r2SCAN on HSE06 geometries run on wurtzite GaN (space group P63mc), Ca on Ga's site next to interstitial Li, charge +1, spin 1/2, about Cs symmetry, nucleus: Ga with 4 N at 1.93 to 1.95 Å, 4.6 Å from the atom with the most spin, mean of 2 alike (remark: the isotropic part lacks core polarization; in a test radical the isotropic part was over 25% off the all-electron value) finished: isotropic ⁶⁹Ga hyperfine coupling a = -9.54 MHz, axial ⁶⁹Ga hyperfine coupling b (A∥ = a + 2b) = 3.75 MHz